First-principles data

r²SCAN gives CIn2La6 (Fm-3m) a lattice constant a of 10.35 Å, a density of 6.449 g/cm³, a mean distance to the nearest neighbour of 2.784 Å, a shortest distance from C to its first shell of neighbours of 2.534 Å and a longest distance from C to its first shell of neighbours of 2.534 Å.
r²SCAN predicts that AgLiMnAsTe4 (I-4) has an energy of formation of -0.33 eV per atom.
PET-OMat-S (machine-learned potential) predicts that B2In2N3Sb (Imm2) has a volume of 19.3 Å³ per atom.
TASK predicts that ordered Sr0.5Ca0.5Se2 (P4/nbm) (on the lattice of SrCaTe4) has an onset of strong absorption (10 per μm) of 4.154 eV, a reflectance at 589 nm of 15.06 %, a refractive index at 589 nm of 2.268, an extinction coefficient at 589 nm of 0.000, a refractive index at 193 nm of 2.695 and an extinction coefficient at 193 nm of 1.419.
LDA predicts that Al6Zr (Fm-3m) has a volume of 18.0 Å³ per atom.
r²SCAN gives BaIn2Ir (Cmcm) a density of states within about 0.2 eV of the Fermi level of 0.479 states/eV per atom.
HSE gives AsGa4N2Sb (Pmm2) a lowest optical phonon at the zone centre (negative if imaginary) of -110.5 cm⁻¹.
r²SCAN predicts that ZnCdBi8 (P-1) (remark: doubtful) has a density of states within about 0.2 eV of the Fermi level of 0.312 states/eV per atom.